Computed values

formula  system  method  remark  barrier height from the adsorbed reactant to the transition state [eV]
the reaction Ir(CH2CHCHCH2)(Cp)* → Ir(CH2CHCCH2)(Cp)* + H* on Ir(211) precovered with 7.7 CO per nm²  1.82 nm² cell  RPBE//rev-vdW-DF2  the reactant is unbound in this method, so this means little  0.84
reaction Rh(CH2CHCHCH2)(Cp)* → Rh(CH2CHCCH2)(Cp)* + H* on Rh(111)  -  optB88-vdW//rev-vdW-DF2  the same calculation in rev-vdW-DF2 missed its lab check; an adsorbate's ring lies on the surface, and has nearly left its metal  0.76